Calculated properties

1. Ag5CuSn2 (Pmm2): PW91 DOS near EF (about ±0.2 eV) 0.291 states/eV per atom
2. ZrSi (Cmmm): DFT (PBE) DOS near EF (about ±0.2 eV) 0.474 states/eV per atom, Fermi velocity averaged over the Fermi surface 4.308 10⁵ m/s